DFT results

compound & functional & stretched Al-C bond length in the TS geometry (bond breaking) [Å] & ν$_{imag}$ of the transition state (magnitude, slab frozen) [cm-1] & net adsorbate charge at the transition state from Bader analysis [e] & ZPVE correction to the forward barrier height [eV] \\
\hline
the reaction Al(C2H5)* → Al* + C2H5* on Al-terminated D023-ZrAl3(110) & rev-vdW-DF2 & 2.36 & 161 & -0.51 & -0.05 \\
the reaction Al(CH3CH(CH2)CH3)2(CH2CHCH2)* → Al(CH3CH(CH2)CH3)2* + CH2CHCH2* on Al-terminated NiAl(100) & rev-vdW-DF2 & 2.94 & 39 & -2.04 & 0.03 \\